wz-ZnO with Ce and compensating vacancies on 2.08% and 2.08% of the cation lattice sites, respectively, cell and ions relaxed to zero stress, single Zn$_{46}$CeO$_{48}$ SQS cell; r2SCAN (remark: not checked against measurements); low-frequency dielectric constant for E ⊥ c, clamped cell 10.39; clamped static relative permittivity along the c axis 10.35